DFT results

HfO2 in Pca21, Ti on Hf's site next to a vacancy of O, charge -2, spin 1, on the O site with 4 Hf at a mean 2.18 Å, about C1 symmetry, nucleus: O with 3 Hf at 2.02 to 2.15 Å, 3.5 Å from the atom with the most spin by DD-PBE0 on HSE06 geometries (remark: the electron may be partly the host's own) -> isotropic ¹⁷O hyperfine constant A_iso -3.13 MHz, electron–nuclear dipolar coupling constant T for ¹⁷O (A∥ = A_iso + 2T) -0.93 MHz, electric quadrupole interaction constant eQV_zz/h of O-17 1.63 MHz, spin density integrated over the atom's Voronoi cell 0.021 electrons
alpha-Al2O3 in R-3c, Hf on Al's site next to interstitial O, charge 0, spin 1/2, about C1 symmetry, nucleus: O with 3 Al at 1.79 to 1.99 Å and 1 Hf at 2.00 Å, 3.77 Å from the atom with the most spin by r2SCAN on HSE06 geometries (remark: this charge is never the stable one; in a test radical the isotropic part was over 25% off the all-electron value) -> isotropic ¹⁷O hyperfine constant A_iso -11.9 MHz, electron–nuclear dipolar coupling constant T for ¹⁷O (A∥ = A_iso + 2T) -7.32 MHz
monoclinic ZrO2 in P21/c, La on Zr's site next to a vacancy of O, charge 0, spin 1/2, on the O site with 3 Zr at a mean 2.09 Å, about C1 symmetry, nucleus: O with 4 Zr at 2.16 to 2.31 Å, 5.65 Å from the atom with the most spin by HSE06 -> isotropic ¹⁷O hyperfine constant A_iso -18.1 MHz, electron–nuclear dipolar coupling constant T for ¹⁷O (A∥ = A_iso + 2T) -1.87 MHz, electric quadrupole interaction constant eQV_zz/h of O-17 -0.94 MHz, η 0.31, spin density integrated over the atom's Voronoi cell 0.014 electrons, spin-up minus spin-down s occupation in the atom's PAW sphere 0.002 electrons